Computed values

At the PBEsol level, the band of the O-H stretch of hydrogen-bonded OH bonded to Si (one mode per cell) at the reacting site after the step Zn-O-H* + Hf(NMe2)4 → Zn-O-Hf(NMe2)3* + HNMe2 (earlier: ZnMe2 binds at O-H and loses Me as CH4, then H2O replaces the grafted group's Me with OH, releasing CH4) on α-cristobalite SiO2(101) with 4.9 single silanols per nm² (1.6 nm² cell) (remark: the product may have lower forms) shows a mean length of the stretching bonds of 1.040 Å.